DFT results

Crystal, Space group, Functional, Remark, Mixing enthalpy with respect to P4/mmm Al2PAs and P4/mmm Ga2PAs [meV atom⁻¹]
ordered Al0.75Ga0.25P0.5As0.5, I4/mmm, HSE, doubtful: it includes the strain energy of another functional's geometry, 8.390